Computed values

## rhombohedral CsKTi₄V₆O₂₄ in R-3
r²SCAN+U results
ΔEf: -2.7 eV/atom

## hexagonal ZrTi₂B₆ in P6/mmm
DFT-r2SCAN results
net spin moment: 0.0 Bohr magnetons per atom

## cubic TaMo (110) surface in Pm-3m
DFT-r2SCAN results
surface energy: 2.9 J/m^2

## wurtzite CdSe
HSEsol results
clamped-ion dielectric permittivity ε(∞): 6.13
frequency of the lowest-lying optic mode at the zone centre: 36 cm-1
frequency of the highest optical mode at the Γ point (LO–TO splitting included): 210 cm-1
observed: electronic permittivity = 6.1

## monoclinic PbSn₂GeTe₄ in Pm
r²SCAN+rVV10 results
net spin moment: 0.0 Bohr magnetons per atom

## InAlSb2 in I-42d, temperature: 300, bands: hse06, doping: 19
Boltzmann transport at a constant relaxation time (r²SCAN's bands fitted to HSE06's, with spin-orbit coupling) results
Seebeck coefficient at room temperature and an electron concentration of 10¹⁹ cm⁻³ in the constant relaxation time approximation: -180 μV K⁻¹
electron inertial (conductivity) effective mass at room temperature for n = 10¹⁹ cm⁻³: 0.13 m₀
Nv*K* (n-type, 10¹⁹ cm⁻³, 300 K): 4.8
power factor S²σ at optimal electron doping at room temperature for a relaxation time of 10 fs: 12.7 μW/(cm K²)
(S²σ)_max for electron doping along the highest-PF axis (CRTA, τ = 10 fs, T = 300 K): 13.3 μW/(cm K²)
n-type power factor anisotropy at room temperature (best-axis peak over worst-axis value at the same doping): 1.2

## NaBeB3O6 in Pna21
DD-RSH-CAM results
calculated smallest vertical gap relative to the band gap Eg, both from DD-RSH-CAM: 0.05 eV

## orthorhombic ordered In₀.₂₅Ga₀.₇₅Se in Pnma, temperature: 300
r²SCAN+rVV10 results
lattice thermal conductivity along the c axis at room temperature (BTE, r2SCAN): 2.56 W/m·K